diffusion of H along the Σ11 (113)[1-10] symmetric tilt GB in fcc Rh; RPBE (remark: the same calculation in r2SCAN missed its lab check); solute segregation energy from the preferred site in bulk rhodium (negative for binding): -0.14 eV